Computed values

* titanium in P6/mmm: GGA-PBEsol ⟨vF⟩ 2.281 10⁵ m/s
* NiBNP in P-6m2, -1.2% biaxial strain in the (0001) plane: rev-vdW-DF2 (remark: doubtful) ⟨vF⟩ 2.892 10⁵ m/s
* ScBN2 in P4/mmm: SCAN ⟨vF⟩ 4.601 10⁵ m/s
* YNbCoAu in Amm2, at 6 GPa: LDA ⟨vF⟩ 3.400 10⁵ m/s
* PtTe2 in P-3m1: PBE+D3(BJ) (remark: doubtful) ⟨vF⟩ 5.401 10⁵ m/s
* Pd3Rh intermetallic in Pm-3m: GGA-PBE (remark: doubtful) ⟨vF⟩ 2.456 10⁵ m/s
* LuPb2 in I4/mmm: LDA (remark: doubtful) ⟨vF⟩ 6.349 10⁵ m/s
* TlHg3 intermetallic in Pm-3m, on the lattice of MgHg3: r²SCAN+rVV10 (remark: doubtful) ⟨vF⟩ 13.98 10⁵ m/s
* AlInNSb in P3m1, +3% shear strain between [11-20] and [1-100]: r²SCAN (remark: doubtful) ⟨vF⟩ 4.553 10⁵ m/s
* calcium disilicide in Fm-3m: LAK (remark: doubtful) ⟨vF⟩ 5.814 10⁵ m/s
* SnPb intermetallic in Fm-3m: GGA-PBE (remark: doubtful) ⟨vF⟩ 14.30 10⁵ m/s
* AIS in P3m1, on the lattice of AgInSe2: RPBE (remark: doubtful) ⟨vF⟩ 2.233 10⁵ m/s
* ZnIn in Pmma, on the lattice of MgZn: vdW-DF-cx (remark: doubtful) ⟨vF⟩ 13.31 10⁵ m/s
* AuAg2 in Fm-3m: LDA ⟨vF⟩ 10.81 10⁵ m/s
* GePbCSn in P3m1: GGA-PBE ⟨vF⟩ 3.764 10⁵ m/s
* NiAs-type VP in P63/mmc: GGA-PBEsol (remark: doubtful) ⟨vF⟩ 2.392 10⁵ m/s
* L11 CuNi in R-3m, +2% biaxial strain in the (0001) plane, other dimensions held: WC ⟨vF⟩ 3.306 10⁵ m/s, maximum site-projected spin moment 0.000 μ_B
* ordered Hf0.5Zr0.5N in P-6m2, -1.5% uniaxial strain along [1-100]: GGA-PBEsol (remark: doubtful) ⟨vF⟩ 4.853 10⁵ m/s
* delta-niobium mononitride: r²SCAN ⟨vF⟩ 9.201 10⁵ m/s
* HfTiSi2 in Cmmm, at 20 GPa: LDA (remark: doubtful) ⟨vF⟩ 4.783 10⁵ m/s
* AlCu intermetallic in Pmmn: GGA-PBEsol (remark: doubtful) ⟨vF⟩ 8.025 10⁵ m/s
* Au in Im-3m: AM05 ⟨vF⟩ 14.51 10⁵ m/s, elastic stiffness c11 172.9 GPa, elastic stiffness c12 174.5 GPa, elastic stiffness c44 88.79 GPa
* NiAs-type chromium arsenide: GGA-PBE (remark: doubtful) ⟨vF⟩ 3.895 10⁵ m/s
* Ru2PtNi intermetallic in P3m1: optB88-vdW ⟨vF⟩ 3.064 10⁵ m/s